DFT results

TaVRh (Amm2) was studied in r2SCAN, where its volume equals 15.1 Å³ per atom.
ScAu2Al2 (I4/mmm) was studied in r2SCAN, where its mean Bader charge (Sc) equals 1.69 e, its mean Bader charge (Au) equals -2.65 e and its mean Bader charge (Al) equals 1.80 e.
Within r2SCAN, TiFe6P4 (P-6m2) is found to have a nearest neighbours (Fe–P) of 2.15 Å and a nearest neighbours (Ti–P) of 2.66 Å.
Within r2SCAN+rVV10, NaTl2YBr6 (P21/c) is found to have a field gradient Vzz (Y) of 0.71 ×10²¹ V/m² and a field gradient's asymmetry (Y) of 0.87.
Within r2SCAN, Sc6CoAg2 (Amm2) is found to have a mean Bader charge (Sc) of 1.22 e, a mean Bader charge (Co) of -2.95 e and a mean Bader charge (Ag) of -2.17 e.
Within r2SCAN+rVV10, Ca4Bi2O (I4/mmm) is found to have an energy above hull of 0.0 meV/atom, a cohesive energy of 4.16 eV/atom, a density of 5.40 g/cm³ and a formation energy with spin-orbit coupling of -1.735 eV/atom.
CsSm2CuSe4 (Cmcm) was studied in r2SCAN+rVV10, where its electron effective mass equals 0.57 electron masses.
Within r2SCAN+rVV10, NaPSe4 (Ama2) is found to have a formation energy of -0.34 eV per atom.
Within r2SCAN+U, CaLaFeWO6 (P1) is found to have a formation energy of -2.76 eV per atom.
Sc2SiSe (Cmcm) was studied in r2SCAN, where its states at the Fermi level per eV per atom of its element (Sc 3d) equals 0.74, its states at the Fermi level per eV per atom of its element (Si 3p) equals 0.12 and its states at the Fermi level per eV per atom of its element (Se 4p) equals 0.053.
Within r2SCAN, elpasolite Rb2KGaF6 (Fm-3m) is found to have an electrons per atom (filled shells, Ga 4p) of 0.6, a band centre from the valence band top (filled shells, Ga 4p) of -2.32 eV, an electrons per atom (filled shells, F 2p) of 5.7 and a band centre from the valence band top (filled shells, F 2p) of -0.90 eV.
Within r2SCAN shifted to the HSE06 gap with spin–orbit coupling, InTeI (P21/c) is found to have a calculated onset above band gap of 0.14 eV, an onset of direct absorption at 10 per μm of 2.68 eV, a direct absorption at 589 nm of 0.00 per μm and an efficiency of an ideal solar cell 0.5 μm thick by direct absorption of 16.5 %.
C19H24N4O2 (P1) was studied in r2SCAN+rVV10, where its mean Bader basin volume (C) equals 9.7 Å³, its mean Bader basin volume (H) equals 6.1 Å³, its mean Bader basin volume (O) equals 16.1 Å³ and its mean Bader basin volume (N) equals 14.1 Å³.
Within HSE06, RbAuPSe2S (C2/m) is found to have a calculated least direct gap of 2.04 eV, a calculated band gap with spin-orbit coupling of 1.90 eV and a calculated least direct gap with spin-orbit coupling of 2.01 eV.
In2TeSe2 (I4_1md) was studied in r2SCAN+rVV10 shifted to the HSE06 gap, where its refractive index at long wavelengths equals 2.51, its electronic permittivity equals 6.31, its refractive index at 589 nm equals 2.78, its birefringence at long wavelengths equals 0.038, its birefringence at 589 nm equals 0.021 and its onset of direct absorption at 1 per μm equals 2.24 eV.
Ti5NbAl2 (I4/mmm) was studied in r2SCAN, where its magnetic moment equals 0.00 μB per atom.
Sc2CoPdC (P4/mmm) was studied in r2SCAN (remark: metallic, and in good metals electrons carry most of the heat), where its bulk over shear modulus equals 2.06, its longitudinal sound speed equals 6.15 km/s, its transverse sound speed equals 3.34 km/s, its mean sound speed equals 3.73 km/s, its Debye temperature equals 450 K and its minimum lattice thermal conductivity equals 1.2 W/(m K).
Within r2SCAN, Cs4Be3O5 (C2/c) is found to have a r2SCAN gap without the coupling of 3.96 eV.
Y3HfIr4 (P4/mmm) was studied in r2SCAN, where its states at the Fermi level equals 0.39 per eV per atom.
La2Hf2O5Te2 (I4/mmm) was studied in r2SCAN+rVV10, where its volume equals 20.4 Å³ per atom.
ZrNi2Ge3 (I4/mmm) was studied in r2SCAN, where its plasma frequency equals 3.73 eV, its rms Fermi velocity equals 5.14 ×10⁵ m/s, its resistivity times mean free path equals 19.5 ×10⁻¹⁶ Ω m², its lowest plasma frequency equals 2.34 eV, its highest plasma frequency equals 4.26 eV and its resistivity times mean free path along best axis equals 14.9 ×10⁻¹⁶ Ω m².
Within r2SCAN, UNiGa (P-62m) is found to have a reflectance (450 nm) of 53 %, a reflectance (550 nm) of 55 %, a reflectance (633 nm) of 58 % and a reflectance (650 nm) of 57 %.
Within r2SCAN, MgAl (P4/mmm) is found to have a states at the Fermi level per eV per atom of its element (Al 3p) of 0.43.
Within r2SCAN, CaIrAl2 (Pnma) is found to have an absorption of a small sphere in water (400 to 700 nm) of 16 μm²/μm³ and an absorption of a small sphere in water (700 to 1350 nm) of 5.0 μm²/μm³.